{"formula": "CaCd2C3N6", "sg": "C2/m", "case": "(010) surface, 10.7 Å film", "xc": "SCAN", "electron affinity [eV]": 2.67}
{"formula": "monoclinic ordered Hg0.125Zn0.875Se", "sg": "Pm, #6", "xc": "DFT (PBE)", "volume [Å³/atom]": 24.4}